First-principles data

LAK with a full core hole on r2SCAN geometries predicts that an O atom (neighbours Ga at 1.83 Å (which has 5 O), Ga at 1.89 Å (5 O), In at 2.13 Å (5 O)) in InGaZnO₄ quenched into the amorphous state at 270 K ps⁻¹ (defect-free, quenched sample 5, rearranged to a lower-energy structure, broadened by 1 eV, energy axis aligned to the experimental ZnO peak) (remark: such values missed their lab check; a learned potential made the glass) has an O K-edge absorption onset at a cross section of 0.25 Mb of 532.30 eV, an E_centroid (O K-edge XAS, 528–548 eV) of 539.22 eV, an E_peak (O K-edge XAS, peak 1 of 2) of 534.5 eV and an O K-edge photoabsorption peak location (no. 2 of 2) of 539.3 eV.